First-principles data

We ran r2SCAN+rVV10 on the band of the Si-O stretch of OH bonded to Si (mixed with the motion of the slab's own bonds; 4 modes per cell) at the reacting site before the step O-H* + SiMe3(OMe) → O-SiMe2(OMe)* + CH4 on SiO2 (amorphous, surface OH: 4.1 nm⁻²) (1.5 nm² cell) (remark: not checked against measurements; one small patch, and a learned potential made the glass) and found that its out-of-plane IR intensity per cell is 240 km/mol.